Computed values

| crystal | symmetry | case | theory | remark | result |
|---|---|---|---|---|---|
| Rb2KTlBr4 | P2/m, no. 10 | - | N12 | - | electron effective mass 0.60 m_e |
| MgCdS2 | I-42d, no. 122 | - | r²SCAN | - | elastic constant C33 75.00 GPa; elastic constant C44 28.78 GPa; Poisson's ratio (Hill average) 0.357; longitudinal speed of sound in a polycrystal 4.976 km/s; transverse speed of sound in a polycrystal 2.349 km/s; elastic Debye temperature 273.0 K |
| Rb2TlPO4 | Imm2, no. 44 | - | MACE-MPA-0 (machine-learned potential) | - | volume 20.0 Å³/atom |
| AlZnSn | P63mc, no. 186 | - | HSE06 | - | calculated band gap 0.00 eV |
| Li2LaS3 | P-3m1 | - | HSE06 | - | formation energy -1.43 eV/atom |
| CaSn2 | P-3m1 | +4.5% uniaxial strain along [11-20] | PET-OMat-S (machine-learned potential) | without LO-TO splitting | highest zone-center phonon 148 cm-1 |
| KLi2F3 | Immm, no. 71 | - | PBEsol | - | formation energy -2.87 eV/atom |
| Ca4La4IrRu | I4/mmm, no. 139 | +1% biaxial strain in the (001) plane | r²SCAN | without LO-TO splitting | highest zone-center phonon 211 cm-1 |